DFT results

Ac2MgO4 (space group I4/mmm) by DFT (r2SCAN) → crystal density 8.76 g/cm³, energy relative to competing phases 7 meV per atom, cohesive energy per atom 6.29 eV per atom
AgCoF3 (space group C2/m) by r²SCAN+U → average volume per atom 14.5 Å³/atom
KCuF4 (space group P21/m) by DFT (r2SCAN) → maximum atomic magnetic moment μ_max 1.10 μ_B, magnetization 0.00 T
Nb3TeI4Cl3 (space group P3m1) by r²SCAN+rVV10 → formation energy from the elements -1.05 eV per atom
Ta3Ni2C3 (space group I4/mmm) by DFT (r2SCAN) → crystal density 12.90 g/cm³, energy relative to competing phases 51 meV per atom, cohesive energy per atom 7.47 eV per atom, density of states at the Fermi level 0.68 per eV per atom
Sr4ZrRu3O12 (space group P21/c) by DFT (r2SCAN) → average volume per atom 12.6 Å³/atom
Na3VNF5 (space group P-1) by r²SCAN+U → net magnetization 0.00 Bohr magnetons per atom
Mn2Co4GeSi (space group R-3m) by DFT (r2SCAN) → formation energy from the elements -0.38 eV per atom
CoFeF4 (space group I41md) by r²SCAN+U → formation energy from the elements -2.45 eV per atom
Lu2MgSn2 (space group I4/mmm) by DFT (r2SCAN) → formation energy from the elements -0.52 eV per atom
ScAlSe3 (space group R3m) by r²SCAN+rVV10 → crystal density 4.20 g/cm³, energy relative to competing phases 28 meV per atom, cohesive energy per atom 4.68 eV per atom
Ra2SeBr2 (space group Pnma) by r²SCAN+rVV10 → net magnetization 0.00 Bohr magnetons per atom
BaCrCoP2 (space group I-4m2) by DFT (r2SCAN) → formation energy from the elements -0.86 eV per atom
K3La3Sb4 (space group I-43d) by r²SCAN+rVV10 → average volume per atom 40.8 Å³/atom
LaBeB (space group P-6m2) by DFT (r2SCAN) → net magnetization 0.05 Bohr magnetons per atom
CrThN3 (space group P4mm) by DFT (r2SCAN) → net magnetization 0.00 Bohr magnetons per atom
Cu(IO3)3 (space group P63) by r²SCAN+rVV10 → net magnetization 0.15 Bohr magnetons per atom
LiBe3AlO5 (space group R3m) by DFT (r2SCAN) → average volume per atom 7.3 Å³/atom
Ba2SbBSe5 (space group C2), gap: HSE06, wavelength: 589, thickness: 500 by r²SCAN+rVV10 with independent particles and HSE06's gap, at long wavelengths → static refractive index in the independent-particle approximation 2.42, long-wavelength birefringence in the independent-particle approximation 0.245
CdVI4 (space group Cm) by r²SCAN+rVV10 → crystal density 4.54 g/cm³, energy relative to competing phases 58 meV per atom, cohesive energy per atom 2.74 eV per atom
CuInSiS4 (space group I-4) by DFT (r2SCAN) → K_0 47 GPa
Ni3O4 (space group C2/m) by r²SCAN+U → average volume per atom 9.8 Å³/atom
Zr8H9 (space group F-43m) by DFT (r2SCAN) → net magnetization 0.00 Bohr magnetons per atom
K2Sr(O2)2 (space group P63/mmc) by DD-r²SCANH with spin-orbit coupling → calculated bandgap 5.47 eV